DFT results

Calculations on Ga2Se2S in Imm2 with r2SCAN+rVV10 yield a crystal density of 4.62 g/cm^3, a ΔE vs. competing phases of 7 meV/atom and an atomisation energy per atom of 3.64 eV per atom.
Calculations on HoSc2Fe9 in R-3m with r2SCAN yield a crystal density of 7.18 g/cm^3, a ΔE vs. competing phases of 12 meV/atom and a DOS at EF of 0.60 per eV per atom.
Calculations on L21 AlTaNi2 with r2SCAN yield a crystal density of 10.34 g/cm^3, a ΔE vs. competing phases of 13 meV/atom, an atomisation energy per atom of 5.69 eV per atom and a DOS at EF of 0.51 per eV per atom.
Measurements on In2Te3 (F-43m) find a cohesive energy of 2.72 eV per atom (heats of formation). Measurements on In2Te3 (sphalerite, F-43m) find a density of 5.8 g/cm³ (high-temperature form). Calculations on In2Te3 in Cc with r2SCAN+rVV10 yield a crystal density of 5.64 g/cm^3, a ΔE vs. competing phases of -6 meV/atom and an atomisation energy per atom of 2.96 eV per atom.
With r2SCANh, we obtain for Cd4PbAg7Ge4S16 in P1 a crystal density of 4.88 g/cm^3 and a ΔE vs. competing phases of 57 meV/atom.
With r2SCAN+rVV10, we obtain for the Ba-Sn compound BaSn3 in P63/mmc a crystal density of 6.50 g/cm^3, a ΔE vs. competing phases of 4 meV/atom, an atomisation energy per atom of 3.70 eV per atom and a DOS at EF of 0.40 per eV per atom.
Calculations on Li4Ge5O12 in P-1 with r2SCAN+rVV10 yield a crystal density of 4.73 g/cm^3, a ΔE vs. competing phases of 13 meV/atom and an atomisation energy per atom of 4.95 eV per atom.
With r2SCAN, we obtain for BaSeF6 in P1 a crystal density of 4.57 g/cm^3, a ΔE vs. competing phases of 21 meV/atom and an atomisation energy per atom of 3.91 eV per atom.
With PBEsol, we obtain for the hafnium rhodium boride HfRh3B in Pm-3m a crystal density of 12.19 g/cm^3, a ΔE vs. competing phases of 48 meV/atom and a DOS at EF of 0.02 per eV per atom.
Experimentally, Cu2CdSnSe4 (I-42m) has a density of 5.77 g/cm³ (tetragonal). With LDA, we obtain for copper cadmium tin selenide in I-42m a crystal density of 6.03 g/cm^3, a ΔE vs. competing phases of 14 meV/atom and a DOS at EF of 0.01 per eV per atom.
Calculations on Cd3O6S in P-1 with r2SCAN yield a crystal density of 5.50 g/cm^3, a ΔE vs. competing phases of -2 meV/atom and an atomisation energy per atom of 3.75 eV per atom.
When Sr2Nb2O7 (Cmc21) is measured, the density is 5.206 g/cm³ (from XRD lattice parameters). With r2SCAN, we obtain for layered perovskite strontium pyroniobate in Cmc21 a crystal density of 5.15 g/cm^3, a ΔE vs. competing phases of -9 meV/atom and an atomisation energy per atom of 6.50 eV per atom.
With r2SCAN, we obtain for the silver hafnium zirconium oxide AgHf8Zr7O32 in P1 a crystal density of 8.25 g/cm^3, a ΔE vs. competing phases of 58 meV/atom and an atomisation energy per atom of 7.33 eV per atom.
In the lab, Na2O2 (P-62m) shows a density of 2.6 g/cm³ (hexagonal). Calculations on sodium peroxide in P-62m with r2SCAN+rVV10 yield a crystal density of 2.71 g/cm^3 and an atomisation energy per atom of 3.23 eV per atom.
Calculations on the scandium zinc germanide ScZn2Ge2 in P-3m1 with r2SCAN yield a crystal density of 5.74 g/cm^3, a ΔE vs. competing phases of 41 meV/atom, an atomisation energy per atom of 3.28 eV per atom and a DOS at EF of 0.31 per eV per atom.
With r2SCAN+rVV10, we obtain for the lead yttrium telluride PbY2Te4 in C2/m a crystal density of 6.00 g/cm^3, a ΔE vs. competing phases of 24 meV/atom and an atomisation energy per atom of 4.43 eV per atom.
Measurements on SnTiNi2 (Fm-3m) find a density of 8.35 g/cm³ (AlCu2Mn type, powder, X-ray density). With r2SCAN, we obtain for full-Heusler SnTiNi2 a crystal density of 8.45 g/cm^3, a ΔE vs. competing phases of 56 meV/atom, an atomisation energy per atom of 4.74 eV per atom and a DOS at EF of 0.58 per eV per atom.
Calculations on CdAg2GeTe2Se2 in C2 with r2SCAN yield a crystal density of 5.80 g/cm^3, a ΔE vs. competing phases of 21 meV/atom and an atomisation energy per atom of 2.82 eV per atom.
With r2SCAN+rVV10, we obtain for the Cu-Zn compound Cu8Zn3 in C2/m a crystal density of 9.01 g/cm^3, an atomisation energy per atom of 3.54 eV per atom and a DOS at EF of 0.275 per eV per atom.
Calculations on HgXe7I8F56 in C2/m with r2SCAN+rVV10 yield a crystal density of 4.55 g/cm^3, a ΔE vs. competing phases of 6 meV/atom and an atomisation energy per atom of 2.29 eV per atom.
In experiments on CuInTe2 (I-42d), the density is 6.1 g/cm³ (chalcopyrite) and the cohesive energy is 2.78 eV per atom (mass spectrometry). Calculations on CuInTe2 in I-42d with r2SCAN yield a crystal density of 5.94 g/cm^3, a ΔE vs. competing phases of -34 meV/atom and an atomisation energy per atom of 3.07 eV per atom.
Calculations on NiAs-type SnCu with r2SCAN+rVV10 yield a crystal density of 8.26 g/cm^3, a ΔE vs. competing phases of -10 meV/atom, an atomisation energy per atom of 3.82 eV per atom and a DOS at EF of 0.31 per eV per atom.
Calculations on perovskite CdVO3 in Pnma with r2SCAN yield a crystal density of 6.65 g/cm^3, a ΔE vs. competing phases of 44 meV/atom, an atomisation energy per atom of 4.94 eV per atom and a DOS at EF of 0.26 per eV per atom.
When Nd3NaGeS7 (P63) is measured, the density is 4.905 g/cm³ (hexagonal, single crystal, calculated from X-ray cell). With HSE06, we obtain for Nd3NaGeS7 in P63 a crystal density of 4.70 g/cm^3 and a ΔE vs. competing phases of 7 meV/atom.